Computed values

Formula, Symmetry, Case, Theory, Remark, Result
ordered In0.5Al0.5P0.5As0.5, "R3m, rhombohedral", "biaxial ε_∥ = +1%, (0001) plane", DFT-r2SCAN, -, "energy relative to the unstrained cell 2.314 meV/atom; mean in-plane stress, positive in tension 1.534 GPa"
Ga2AlBN4, P-42m, +0.75% shear strain between [100] and [001], DFT-PBEsol, -, energy relative to the unstrained cell 0.314 meV/atom; shear stress 1.401 GPa
AsCdInS, "R3m, rhombohedral", "uniaxial strain ∥ [0001]: +1.5%, transverse dimensions constant", MACE-MPA-0 (machine-learned potential), -, "energy relative to the unstrained cell 1.958 meV/atom; uniaxial stress, positive in tension 1.472 GPa"
Mg3SSe2, "Immm, orthorhombic", "biaxial ε_∥ = +2%, (001) plane", DFT (LDA), -, "energy relative to the unstrained cell 7.063 meV/atom; mean in-plane stress, positive in tension 2.871 GPa"
wurtzite-derived N2SiZn, -, "+1% (001) biaxial strain, out-of-plane dimension fixed", DFT-PBEsol, -, "energy relative to the unstrained cell 3.192 meV/atom; mean in-plane stress, positive in tension 4.880 GPa"
ordered Na0.5Li0.5TaS2, "P-3m1, trigonal", "-1.5% (0001) biaxial strain, out-of-plane dimension fixed", DFT-r2SCAN, -, "energy relative to the unstrained cell 6.236 meV/atom; mean in-plane stress, positive in tension -4.131 GPa"
ZnIn4N4S, R3m, -1% biaxial strain in the (0001) plane, r²SCAN+SOC, -, "energy relative to the unstrained cell 2.650 meV/atom; mean in-plane stress, positive in tension -2.632 GPa"
pyrite-type SnO2, Pa-3, "+1% uniaxial strain along [111], other dimensions held", DFT-r2SCAN, -, "energy relative to the unstrained cell 1.328 meV/atom; uniaxial stress, positive in tension 3.810 GPa"
ordered FrBa0.5Sr0.5F3, "Fm-3m, cubic", "biaxial ε_∥ = -1%, (111) plane", DFT-PBEsol, -, "energy relative to the unstrained cell 0.674 meV/atom; mean in-plane stress, positive in tension -0.459 GPa"
CsF5Pb2, "I4/mmm, tetragonal", uniaxial [100] strain of +1.6%, WC, -, "energy relative to the unstrained cell 1.016 meV/atom; uniaxial stress, positive in tension 1.103 GPa"
AuCu I, -, uniaxial [001] strain of -2.4%, DFT (LDA), "doubtful: the k-mesh, or the interpolation on it, may be too coarse", "energy relative to the unstrained cell 2.243 meV/atom; uniaxial stress, positive in tension -0.793 GPa"
ordered In0.5Ga0.5As0.75Sb0.25, "P3m1, trigonal", "biaxial ε_∥ = +0.5%, (0001) plane", GFN1-xTB (tight binding), -, "energy relative to the unstrained cell 0.377 meV/atom; mean in-plane stress, positive in tension 0.451 GPa"
PtS6Se2Sn3, "P3m1, trigonal", uniaxial [11-20] strain of +1.2%, PET-OMat-S+D3(BJ) (machine-learned potential), -, "energy relative to the unstrained cell 1.062 meV/atom; uniaxial stress, positive in tension 1.283 GPa"
AlTe, R-3m, -1.5% biaxial strain in the (0001) plane, r²SCAN+rVV10, -, "energy relative to the unstrained cell 4.080 meV/atom; mean in-plane stress, positive in tension -1.416 GPa"
Ca4SeTe3, Cmmm, -3% uniaxial strain along [010], DFT-r2SCAN, -, "energy relative to the unstrained cell 8.955 meV/atom; uniaxial stress, positive in tension -3.277 GPa"
CuGe3NiO8, "Cm, monoclinic", "biaxial ε_∥ = -2.25%, (100) plane", PET-OMat-S (machine-learned potential), -, "energy relative to the unstrained cell 13.21 meV/atom; mean in-plane stress, positive in tension -9.040 GPa"